Within RPBE, the (110) facet of Ba2Sb in I4/mmm is found to have an adsorption energy of whole NH3 in RPBE of -0.58 eV.